Computed values

[RPBE-D3//r2SCAN+rVV10] GaMe3 adsorbed on Ge(100)-(2×1), with one Cl on each dimer atom, coverage 0.78 per nm², intact (remark: not checked against measurements; at best metastable, as a reacted form is lower in r2SCAN+rVV10): E_ads (negative for stable adsorption) = -0.30 eV
[rev-vdW-DF2//r2SCAN+rVV10] HfCl4 adsorbed on fluorinated monoclinic ZrO2(-111), with 18.0 F per nm², coverage 0.75 per nm², intact (remark: not checked against measurements; the surface is metastable, as it has a lower form; a bond of the surface opens): E_ads (negative for stable adsorption) = -0.52 eV
[optB88-vdW//rev-vdW-DF2] SiCl2 adsorbed on the (110) facet of tetragonal-phase MoSi2 terminated by molybdenum and silicon (remark: the same calculation in rev-vdW-DF2 missed its lab check): adsorption energy (negative values indicate binding) = -2.34 eV, formation energy E_f with respect to gaseous HCl, SiH4 and H2 = -2.59 eV
[RPBE] NH3 adsorbed on the clean Ag(111) surface, non-dissociative adsorption, θ = 0.87 nm⁻² (remark: the same calculation in r2SCAN+rVV10 missed its lab check): E_ads (negative for stable adsorption) = -0.15 eV